compound; system; method; remark; quadrupole coupling C_Q of ¹⁷O [MHz]; field-gradient asymmetry η
InGaZnO4 in the amorphous phase; O atom (bonded to 1 In, 1 Ga and 1 Zn at 1.83 to 2.17 Å) (the higher in coupling of 2 such), defect-free, melt-quenched sample 4; r²SCAN; "such values missed their lab check; a learned potential made the glass"; 5.40; 0.24